Q: What does r²SCAN+rVV10 with HSE06 band edges give for the Y$_2$O$_3$(110)/SrAs(10-10) interface?
A: The valence band offset ΔE$_v$ (positive if lower in SrAs) is -3.69 eV and the conduction band offset ΔE$_c$ (positive if lower in SrAs) is 1.42 eV.

Task: estimate the HSE06 result for the CuGaTe$_2$(110)/CuInSe$_2$(110) interface.
Answer: valence band offset ΔE$_v$ (positive if lower in CuInSe$_2$) 0.55 eV

Q: What does r²SCAN+rVV10 with HSE06 band edges give for F-43m GaAs(110) on P-4m2 AlInP2(100) [zincblende (110)] (remark: not checked against measurements)?
A: The valence band offset ΔE$_v$ (positive if lower in AlInP$_2$) is 0.72 eV and the conduction band offset ΔE$_c$ (positive if lower in AlInP$_2$) is -0.16 eV.
In experiments on the interface of GaAs with In0.5Al0.5P, the valence band offset is 0.62 eV (GaAs's edge is the higher) and the conduction band offset is 0.31 eV (In0.5Al0.5P's edge is the higher).

Task: estimate the HSE06 result for the CuGaTe$_2$(103)/AgGaSe$_2$(103) interface (remark: not checked against measurements).
Answer: valence band offset ΔE$_v$ (positive if lower in AgGaSe$_2$) 0.84 eV and conduction band offset ΔE$_c$ (positive if lower in AgGaSe$_2$) 0.65 eV